Simulation summary

At the r²SCAN ΔSCF level, an In atom (neighbours O at 2.09, 2.11, 2.12, 2.16, 2.19 and 2.29 Å; nearest metal Zn at 3.25 Å; 2.58 Å from the defect) at interstitial H (charge +1; as a hydroxyl; nearest metals In at 2.6 Å, In at 2.6 Å, In at 2.6 Å, Ga at 2.7 Å and In at 2.8 Å) in amorphous In-Ga-Zn-O (In:Ga:Zn = 3:1:1) (remark: not checked against measurements; a learned potential made the glass; includes a lasting rearrangement of the glass; without the cell's charged background, about 0.2 eV higher per unit of positive charge) shows an In 3d core-level binding energy shift relative to the In average in the defect-free film of 0.05 eV.
At the r²SCAN ΔSCF level, a phosphorus-on-indium antisite defect neighboring a phosphorus-on-indium antisite defect (P_{In}–P_{In}) in zinc-blende indium phosphide (space group F-43m, No. 216) (charge 0, atom: In with 4 P at 2.54 to 2.64 Å, 3.9 Å from the defect) (remark: such values missed their lab check, which had only other elements; one k-point can split like atoms by about 0.3 eV) shows an In 3d core-level shift (CLS) referenced to the ideal bulk crystal of 0.20 eV, an initial-state contribution to the In 3d core-level shift relative to the perfect crystal of 0.26 eV and a final-state contribution to the In 3d core-level shift relative to the perfect crystal of -0.06 eV.